Ca5Hg3 (space group I4/mcm) by r²SCAN → bulk modulus K 32 GPa
GaSiO3 (space group No. 162) by r²SCAN → bulk modulus K 159 GPa
V2MnSi6 (space group C222) by r²SCAN → bulk modulus K 182 GPa
CsCl-type TiTc by r²SCAN → bulk modulus K 217 GPa
MnFe4Ga (space group No. 2) by r²SCAN → bulk modulus K 135 GPa
L21 Cu2HfAl by r²SCAN → bulk modulus K 149 GPa
YZrN2 (space group No. 166) by r²SCAN → bulk modulus K 216 GPa
Rh3Pt (space group No. 139) by r²SCAN → bulk modulus K 281 GPa
Zr4MnCu (space group No. 123) by r²SCAN → bulk modulus K 97 GPa
Mg2AsN3 (space group No. 36) by r²SCAN → bulk modulus K 141 GPa
La4PS3 (space group No. 139) by r²SCAN → bulk modulus K 82 GPa
niobium iron antimonide (space group No. 216) by r²SCAN → bulk modulus K 179 GPa